DFT results

According to r²SCAN, trigonal Zr3TiZn8 (space group P3m1) has an occupation n_4d per Zr atom of 3.6, a mean energy of the filled zirconium 4d states measured from the Fermi level of -1.66 eV, an occupation n_3d per Ti atom of 3.1, a mean energy of the filled titanium 3d states measured from the Fermi level of -1.15 eV, an occupation n_3d per Zn atom of 9.9 and a mean energy of the filled zinc 3d states measured from the Fermi level of -7.40 eV.
According to r2SCAN+rVV10, Rb3CeNd2Se6 (space group C2/m) (remark: 4f levels left out) has a calculated VBM–CBM gap of 0.87 eV.